compound	space group	system	theory	result	observed
CuSeS	Pca21	(100) surface, 12.0 Å film	WC	work function 5.25 eV	-
α-quartz GeO2	P3221	(0001) surface, 7.7 Å film	DFT-PBE	electron affinity 5.57 eV	-
ordered Ga0.8Al0.2P0.8As0.2	Imm2	-	DFT-PBEsol	static permittivity 12.7	-
ordered Ga0.75Al0.25N	P3m1	-	DFT-PBEsol	computed band gap 2.17 eV	Ga0.75Al0.25N (alloy, amorphous): optical gap 4.1 eV (film, from transmission cutoff near 300 nm, UV-visible transmission)